| compound | symmetry | system | theory | strain perpendicular to the (0001) plane [%] |
|---|---|---|---|---|
| rhombohedral indium gallium zinc oxide (InGaZnO4) | R3m | +1% equibiaxial strain in (0001) | DFT (PBEsol) | -0.977 |
| trigonal ordered Mg0.5Zn0.5O | P3m1 | +1.5% equibiaxial strain in (0001) | DFT (PBEsol) | -1.907 |
| rhombohedral Al4As4GaSb | R3m | -1.6% equibiaxial strain in (0001) | DFT (PBE) | 0.779 |
| hexagonal C2SiW | P6_3mc | -2% equibiaxial strain in (0001) | DFT (PBE) | 0.987 |
| NaLiNb2O6 | R3 | +1% biaxial strain in the (0001) plane | DFT (PBEsol) | -0.577 |
| hexagonal AgAu2Sn | P-6m2 | +2% equibiaxial strain in (0001) | DFT-LDA | -2.733 |
| hcp elemental iron | P6_3/mmc | +1.5% equibiaxial strain in (0001) | DFT (PBEsol) | -0.779 |
| trigonal Bi4SnTe7 | P-3m1 | -1.5% equibiaxial strain in (0001) | rev-vdW-DF2 | 1.696 |
| hexagonal HfS4W | P-6m2 | +1.6% equibiaxial strain in (0001) | rev-vdW-DF2 | -0.589 |
| trigonal ordered Cd0.2Zn0.8S | P3m1 | +2% equibiaxial strain in (0001) | r2SCAN meta-GGA | -1.210 |
| rhombohedral Co3NiSi4 | R3 | +3% equibiaxial strain in (0001) | DFT (PBE) | -2.031 |
| trigonal Pt3S5Se | P3m1 | +1.5% equibiaxial strain in (0001) | rev-vdW-DF2 | -2.924 |
| hexagonal GeNi3Pd3Si2 | P-6 | -1% equibiaxial strain in (0001) | DFT (PBEsol) | 1.621 |
| NaLiS2 | P63/mmc | +1.5% biaxial strain in the (0001) plane | DFT (PBEsol) | -0.735 |
| hexagonal MoS4Ti | P-6m2 | -3% equibiaxial strain in (0001) | r2SCAN+D3(BJ) | 1.179 |
| In4Se3S | P3m1 | +0.75% biaxial strain in the (0001) plane | PBE+D3(BJ) | -0.506 |
| trigonal Ge2Sc2Te5 | P-3m1 | +2.4% equibiaxial strain in (0001) | rVV10 | -1.849 |
| trigonal Ge2SbScTe5 | P3m1 | +1% equibiaxial strain in (0001) | rev-vdW-DF2 | -0.813 |
| Zr4Ti2NbN7 | R-3m | +0.5% biaxial strain in the (0001) plane | DFT (PBE) | -0.454 |
| InAlO3 | R32 | -1.5% biaxial strain in the (0001) plane | DFT (PBEsol) | 1.289 |
| trigonal CGe3 | P3m1 | +1.6% equibiaxial strain in (0001) | DFT (PBE) | -0.530 |
| rhombohedral ordered Sn1.5Ge1.5N4 | R-3m | +1.5% equibiaxial strain in (0001) | DFT (PBEsol) | -0.608 |
| ZnSnO3 | R32 | -2% biaxial strain in the (0001) plane | DFT (PBEsol) | 1.861 |
| Bi2Te3 | R-3m | -2% biaxial strain in the (0001) plane | PBE+D3(BJ) | 2.209 |